According to vdW-DF-cx, Fe substituting for Cr in VCr4Al (space group F-43m) (1 in 16) has a density of states within about 0.4 eV of the Fermi energy of 0.684 states/eV per atom.

According to PBEsol, Ta2V (space group P4/mmm) has a density of states within about 0.4 eV of the Fermi energy of 1.458 states/eV per atom, a G_VRH of 57.87 GPa, a polycrystalline Young's modulus (Hill) of 158.5 GPa, a stiffness matrix element C11 of 287.5 GPa, a stiffness matrix element C12 of 158.6 GPa and a stiffness matrix element C13 of 160.0 GPa.

According to r2SCAN+D3(BJ), a Pd_Cu center (site 2 of 2) in BaSr3Cu2 (space group C2/m, No. 12) (1 out of 12) has a density of states within about 0.4 eV of the Fermi energy of 0.840 states/eV per atom.

According to HSE06, a Hf_Pt center in Cr3Si-type Nb3Pt (1 out of 8) has a density of states within about 0.4 eV of the Fermi energy of 0.741 states/eV per atom.

At the PBEsol level, a Cd_In center (next to 1 Ag, 6 In and 4 Ni) in Ni5AgIn9 (space group P31m, No. 157) (with 5.56% cadmium) shows a density of states within about 0.4 eV of the Fermi energy of 0.328 states/eV per atom.

At the PBEsol level, Ca3AuIn3Si2 (space group P-62m, No. 189) shows a density of states within about 0.4 eV of the Fermi energy of 0.240 states/eV per atom.

According to r2SCAN, ScPdZn4 (space group F-43m, No. 216) has a density of states within about 0.4 eV of the Fermi energy of 0.620 states/eV per atom.

According to r2SCAN, a neutral N_i center in Mo12IrNiAl2 (space group Pmm2, No. 25) (cell size N_atoms = 32) has a density of states within about 0.4 eV of the Fermi energy of 0.698 states/eV per atom.

At the v2-sregTM level, a neutral Mo_Rh center in Mo2IrRh (space group Pmm2, No. 25) (cell size N_atoms = 32) shows a density of states within about 0.4 eV of the Fermi energy of 0.830 states/eV per atom.

According to HSE03, BaLaCo2O5 (space group P4/mmm, No. 123) has a density of states within about 0.4 eV of the Fermi energy of 0.064 states/eV per atom, a spin polarization near the Fermi level of 4.43 % and a largest atomic spin magnetic moment of 2.835 μ_B.

According to r2SCAN, Co substituting for Pd in Sr6PdZn (space group P-31c) (1 in 4) has a density of states within about 0.4 eV of the Fermi energy of 0.898 states/eV per atom.

At the rVV10 level, a neutral B_i center in NbCr2Se6 (space group C2/m, No. 12) (cell size N_atoms = 27) shows a density of states within about 0.4 eV of the Fermi energy of 0.438 states/eV per atom, a spin polarization near the Fermi level of 44.02 %, a net spin magnetization integrated over the cell of 15.99 μ_B and a largest atomic spin magnetic moment of 2.763 μ_B.

According to r2SCAN+SOC, a neutral V_Ag center (5-fold site) in SrAg4 (space group I4/mmm, No. 139) (cell size N_atoms = 25) has a density of states within about 0.4 eV of the Fermi energy of 0.334 states/eV per atom.

At the optPBE-vdW level, a neutral Si vacancy (next to 4 Ge) in Si4CGe3 (space group P-4m2) (64-atom cell) shows a density of states within about 0.4 eV of the Fermi energy of 0.107 states/eV per atom.

According to optPBE-vdW, a Hg_Ga center in MAX-phase niobium gallium carbide (1 out of 8) has a density of states within about 0.4 eV of the Fermi energy of 0.421 states/eV per atom.

According to OFR2, a Ru_Ti center in Heusler TiCu2Al (1 out of 8) has a density of states within about 0.4 eV of the Fermi energy of 0.512 states/eV per atom.